DFT results

We ran optB86b-vdW on r2SCAN geometries on In solute in RhAl in Pm-3m (rich limits set by the pure elements or spontaneous vacancies, ignoring other compounds) (remark: the same calculation in r2SCAN missed its lab check; may not be converged with the cell's size; this route is in doubt) and found that its activation energy for Rh-vacancy-mediated diffusion at equilibrium under Rh-rich conditions, referenced to the most stable site is 9.04 eV and its activation energy for Rh-vacancy-mediated diffusion at equilibrium under Al-rich conditions, referenced to the most stable site is 3.84 eV.